Task: estimate the r2SCAN result for RhPt2Ag (space group #166).
Answer: magnitude of the Rh spin magnetic moment with spin-orbit coupling 0.43 μ_B, magnitude of the Pt spin magnetic moment with spin-orbit coupling 0.11 μ_B and total spin mag. moment incl. SO coupling 0.63 μB per formula unit

Task: estimate the r2SCAN+rVV10 result for FrAmPo2 (space group #166).
Answer: magnitude of the Am spin magnetic moment with spin-orbit coupling 6.17 μ_B and magnitude of the Po spin magnetic moment with spin-orbit coupling 0.11 μ_B

Q: What does r2SCAN give for NaPuW2O8 (space group #82)?
A: The magnitude of the Pu spin magnetic moment with spin-orbit coupling is 4.30 μ_B and the total spin mag. moment incl. SO coupling is 4.87 μB per formula unit.

Q: What does r2SCAN give for GdPb3 (space group #221)?
A: The magnitude of the Gd spin magnetic moment with spin-orbit coupling is 7.16 μ_B.

Q: What does r2SCAN+rVV10 give for Rb2LiUS4 (space group #10)?
A: The magnitude of the U spin magnetic moment with spin-orbit coupling is 1.06 μ_B.

Q: What does r2SCAN+rVV10 give for Cs2CaPaSe4 (space group #10)?
A: The magnitude of the Pa spin magnetic moment with spin-orbit coupling is 0.89 μ_B.

Task: estimate the r2SCAN result for Li5PtO4 (space group #2).
Answer: magnitude of the Pt spin magnetic moment with spin-orbit coupling 0.33 μ_B

Q: What does r2SCAN+U give for CoPdIrO6 (space group P-31c)?
A: The magnitude of the Co spin magnetic moment with spin-orbit coupling is 2.52 μ_B, the magnitude of the Ir spin magnetic moment with spin-orbit coupling is 0.89 μ_B, the magnitude of the O spin magnetic moment with spin-orbit coupling is 0.17 μ_B and the total spin mag. moment incl. SO coupling is 0.26 μB per formula unit.

Q: What does r2SCAN give for RbRuTeO6 (space group #149)?
A: The magnitude of the Ru spin magnetic moment with spin-orbit coupling is 1.52 μ_B.

Q: What does r2SCAN+U give for TlLa2FeO6 (space group #14)?
A: The magnitude of the Fe spin magnetic moment with spin-orbit coupling is 3.97 μ_B.

Task: estimate the r2SCAN result for Th7Fe3 (space group P63mc).
Answer: magnitude of the Fe spin magnetic moment with spin-orbit coupling 0.96 μ_B

Task: estimate the r2SCAN result for HgIr2O6 (space group #12).
Answer: magnitude of the Ir spin magnetic moment with spin-orbit coupling 0.55 μ_B